DFT results

With optB88-vdW//rev-vdW-DF2, we obtain for CH2CCHCCH adsorbed on the Mo(321) surface (remark: the same calculation in rev-vdW-DF2 missed its lab check on binding energies) an adsorption Gibbs free energy ΔG_ads(T, p) at T = 200 °C and p = 10 Pa, harmonic approximation of -4.18 eV, an adsorption Gibbs free energy ΔG_ads(T, p) at T = 300 °C and p = 10 Pa, harmonic approximation of -3.86 eV and an adsorption Gibbs free energy ΔG_ads(T, p) at T = 400 °C and p = 10 Pa, harmonic approximation of -3.55 eV.